Simulation summary

Compound	Space group	Case	Method	Remark	Result
Zn$_2$InTaN$_4$	No. 31	-	r2SCAN meta-GGA	signs depend on the cell's orientation	linear EO (Pockels) coefficient r$_{33}$ -1.61 pm/V; linear EO (Pockels) coefficient r$_{51}$ 1.52 pm/V; linear EO (Pockels) coefficient r$_{13}$ 1.48 pm/V; linear EO (Pockels) coefficient r$_{23}$ 1.12 pm/V; linear EO (Pockels) coefficient r$_{42}$ 1.10 pm/V
CuAlHfS$_4$	No. 74	p-type conduction	r2SCAN with spin–orbit coupling	The undoped crystal's own electrons and holes change the coefficient by 10 μV/K or more up to 10¹⁹ per cm³ at 600 K and up to 10²⁰ at 900 K, and the second set's often at heavier doping and lower temperature too. Those values, of which some even have their sign reversed, hang on the gap, and on giving electrons and holes the same relaxation time. r2SCAN usually makes a gap too narrow. HSE06 gives these bands a gap of 1.08 eV	Seebeck coefficient (1e+18 cm⁻³ doping, 900 K) -58 μV/K; Seebeck coefficient (1e+19 cm⁻³ doping, 900 K) 125 μV/K; Seebeck coefficient (1e+20 cm⁻³ doping, 900 K) 310 μV/K; Seebeck coefficient (1e+21 cm⁻³ doping, 900 K) 138 μV/K
Cu$_3$VSe$_2$S$_2$	No. 35	p-type conduction	HSE06 with spin–orbit coupling	-	Seebeck coefficient (1e+18 cm⁻³ doping, 900 K) 706 μV/K; Seebeck coefficient (1e+19 cm⁻³ doping, 900 K) 508 μV/K; Seebeck coefficient (1e+20 cm⁻³ doping, 900 K) 318 μV/K; Seebeck coefficient (1e+21 cm⁻³ doping, 900 K) 147 μV/K
Ba$_2$GeO$_4$	No. 62	-	r2SCAN meta-GGA	-	c$_V$(298 K) 0.347 J/g·K